{"formula": "a shorted capacitor of polar (Pca21) Hf0.5Zr0.5O2 (001) between Ti-ended TiN(111) electrodes", "case": "8 cation planes thick, ordered alloy, rock-salt TiN strained to fit the film, single domain, polarization counted from cubic fluorite, with Ge in place of all the outermost cations at its top interface", "xc": "spin-polarized r²SCAN+rVV10 on geometries relaxed without spin", "remark": "not checked against measurements; an interface reacted", "ΔE (P_up state minus P_down state) [J/m2]": -0.99}
{"formula": "ferroelectric Pca2_1 Hf0.5Zr0.5O2(001) film sandwiched between O-terminated RuO2(100) electrodes under short-circuit conditions", "case": "8 cation planes thick, ordered alloy, rutile RuO2 strained to fit the film, abrupt single-domain model, polarization counted from cubic fluorite, with 1 O removed for each outermost cation at its top interface", "xc": "PBEsol with a finer k-mesh on r²SCAN+rVV10 geometries", "remark": "not checked against measurements; an electrode reconstructed; an energy is sensitive to spin", "ΔE (P_up state minus P_down state) [J/m2]": 0.27}